First-principles data

r²SCAN+rVV10 run on cubic CaO(100) on an orthorhombic CdP₂(100) substrate finished: work of separation = 0.571 J/m², shortest distance across = 2.26 Å, interface dipole = -1.07 eV
r²SCAN+rVV10 run on cubic ScPt(110) on a cubic LaTe(100) substrate finished: work of separation = 1.33 J/m², shortest distance across = 2.79 Å, contact potential = 0.911 eV